InGaZnO<sub>4</sub> in a low-density amorphous state at 5.24 g/cm³, In atom (neighbours O at 2.10, 2.15, 2.20 and 2.32 Å; nearest metal Zn at 3.15 Å; 2.25 Å from the defect) with the most spin in its sphere at an O vacancy holding one H (charge 0; as H on metal; the missing O was bonded to 1 In, 1 Ga and 1 Zn; nearest metals Zn at 2.1 Å, Ga at 2.2 Å, In at 2.3 Å, Zn at 2.8 Å and In at 3.0 Å)
functional: LAK on r2SCAN geometries
remark: a learned potential made the glass; this form is never the stable one in HSE06
net s spin on the atom (in its PAW sphere): 0.218 electrons
net p spin on the atom (in its PAW sphere): 0.088 electrons
net d spin on the atom (in its PAW sphere): -0.005 electrons

amorphous Ga<sub>2</sub>O<sub>3</sub> (a-Ga<sub>2</sub>O<sub>3</sub>), Ga atom (neighbours O at 1.84, 1.89, 1.95, 1.97 and 2.20 Å; nearest metal Ga at 2.74 Å; 4.44 Å from the defect) at an O vacancy (charge +1; the missing O was bonded to 3 Ga; nearest metals Ga at 1.7 Å, Ga at 1.9 Å, Ga at 2.1 Å, Ga at 3.0 Å and Ga at 3.5 Å)
functional: r2SCAN
remark: a learned potential made the glass; this form is never the stable one in HSE06
net s spin on the atom (in its PAW sphere): 0.004 electrons
net p spin on the atom (in its PAW sphere): 0.004 electrons
net d spin on the atom (in its PAW sphere): 0.001 electrons